Computed values

We ran LAK on Al3GaSb4 (space group P-43m) and found that its excess enthalpy over a mechanical mixture of F-43m GaSb and F-43m AlSb is 1.794 meV/atom. When AlGa3Sb4 (space group P-43m) is calculated with PBE0 (remark: doubtful: it includes the strain energy of another functional's geometry), the excess enthalpy over a mechanical mixture of F-43m GaSb and F-43m AlSb is 1.626 meV/atom.